First-principles data

Within DFT-r2SCAN, NiPt₅ (C2/m) is found to have an elastic constant (C11) of 312 GPa, an elastic constant (C12) of 194 GPa, an elastic constant (C13) of 208 GPa, an elastic constant (C22) of 388 GPa, an elastic constant (C23) of 172 GPa and an elastic constant (C33) of 376 GPa.
Sr2Pd3AgSb4 (P-4m2) was studied in DFT-r2SCAN, where its unscreened plasma energy of free electrons equals 4.12 eV, its least unscreened plasma energy over polarisations equals 3.46 eV, its lowest plasmon equals 12.69 eV, its plasmonic quality −ε1/ε2 at 633 nm equals 0.81, its sunlight absorbed by an opaque piece equals 42 % and its daylight through a 10 nm film equals 60 %.
YbP₅ (P2₁) was studied in DFT-r2SCAN, where its volume equals 20.0 Å³ per atom.
EuZnSi (P6₃/mmc) was studied in DFT-r2SCAN, where its field gradient Vzz (Eu) equals -1.07 ×10²¹ V/m², its field gradient's asymmetry (Eu) equals 0.00, its quadrupole coupling size (Eu) equals 23.3 MHz, its highest NQR line (Eu) equals 7.00 MHz, its field gradient Vzz (Zn) equals 8.90 ×10²¹ V/m² and its field gradient's asymmetry (Zn) equals 0.00.
Mg₃In (I4/mmm) was studied in DFT-r2SCAN, where its absorption of a small sphere in water (400 to 700 nm) equals 5.9 μm²/μm³ and its absorption of a small sphere in water (700 to 1350 nm) equals 1.6 μm²/μm³.
ScVC₂ (P6₃/mmc) was studied in DFT-r2SCAN, where its bulk modulus equals 214 GPa.
PdAg₂Au₆ (C2/m) was studied in DFT-r2SCAN, where its electrons per atom (filled shells, Pd 4d) equals 9.5, its band centre from the Fermi level (filled shells, Pd 4d) equals -2.16 eV, its electrons per atom (filled shells, Ag 4d) equals 9.9, its band centre from the Fermi level (filled shells, Ag 4d) equals -4.53 eV, its electrons per atom (filled shells, Au 5d) equals 9.8 and its band centre from the Fermi level (filled shells, Au 5d) equals -4.18 eV.
Sc₂P (P4/nmm) was studied in DFT-r2SCAN (remark: metallic, and in good metals electrons carry most of the heat), where its electronic thermal conductivity by Wiedemann Franz at 300 K equals 17 W/(m K), its bulk over shear modulus equals 1.41, its longitudinal sound speed equals 7.26 km/s, its transverse sound speed equals 4.39 km/s, its mean sound speed equals 4.85 km/s, its Debye temperature equals 545 K and its minimum lattice thermal conductivity equals 1.3 W/(m K).
ScNbSi₂O₈ (I4̄m2) was studied in r2SCAN+SOC, where its valence spin splitting equals 0.00 meV, its conduction spin splitting equals 5 meV and its conduction spin splitting coefficient α equals 0.05 eV Å.
Within r2SCAN+rVV10, C₂₆H₃₄Br₂N₂ (P1̄) is found to have a field gradient Vzz (N) of -10.7 ×10²¹ V/m², a field gradient's asymmetry (N) of 0.13, a quadrupole coupling size (N) of 5.31 MHz, a highest NQR line (N) of 4.15 MHz, a field gradient Vzz (Br) of 72.6 ×10²¹ V/m² and a field gradient's asymmetry (Br) of 0.09.
Ag2ZnGa8 (C2/m) was studied in DFT-r2SCAN, where its absorption of a small sphere in water (400 to 700 nm) equals 7.6 μm²/μm³ and its absorption of a small sphere in water (700 to 1350 nm) equals 2.6 μm²/μm³.
HfNb₅ (Cmmm) was studied in DFT-r2SCAN, where its elastic constant (C11) equals 200 GPa, its elastic constant (C12) equals 128 GPa, its elastic constant (C13) equals 150 GPa, its elastic constant (C22) equals 225 GPa, its elastic constant (C23) equals 121 GPa and its elastic constant (C33) equals 197 GPa.
Zn₂InAsO₆ (C2/c) was studied in DFT-r2SCAN, where its mean Bader charge (Zn) equals 1.35 e, its mean Bader charge (In) equals 1.96 e, its mean Bader charge (As) equals 2.84 e and its mean Bader charge (O) equals -1.25 e.
La2AgAu (Pm) was studied in DFT-r2SCAN, where its electrons per atom (filled shells, Au 5d) equals 9.5 and its band centre from the Fermi level (filled shells, Au 5d) equals -4.94 eV.
LaNiIrGe₂ (I4̄m2) was studied in DFT-r2SCAN, where its nearest neighbours (Ir–Ge) equals 2.44 Å, its nearest neighbours (Ni–Ge) equals 2.44 Å and its nearest neighbours (La–Ge) equals 3.24 Å.
Within DFT-r2SCAN, NiRhBi₂ (P3̄m1) is found to have a reflectance (450 nm) of 51 %, a reflectance (550 nm) of 49 %, a reflectance (633 nm) of 59 % and a reflectance (650 nm) of 60 %.